DFT results

Task: estimate the r2SCAN+rVV10 result for a shorted capacitor of polar (Pca21) Hf0.5Zr0.5O2 (001) between Ti-ended TiN(111) electrodes (8 cation planes thick, ordered alloy, rock-salt TiN strained to fit the film, abrupt single-domain model, polarization counted from cubic fluorite, with Sc in place of all the outermost cations and 1/2 O removed for each outermost cation at its top interface) (remark: not checked against measurements; electrons in the film probably pin an interface's barrier; such voltages were far off in lab checks, mostly with the wrong sign).
Answer: built-in potential difference at zero D field (electron SBH, top minus bottom) 0.72 V

Task: estimate the r2SCAN+rVV10 result for a shorted capacitor of polar (Pca21) HfO2 (111) between Ru(0001) electrodes (6 cation planes thick, hcp Ru strained to fit the film, abrupt single-domain model, polarization counted from cubic fluorite, with 1/2 N added for each outermost cation at its top interface) (remark: not checked against measurements; such voltages were far off in lab checks, mostly with the wrong sign).
Answer: built-in potential difference at zero D field (electron SBH, top minus bottom) 0.25 V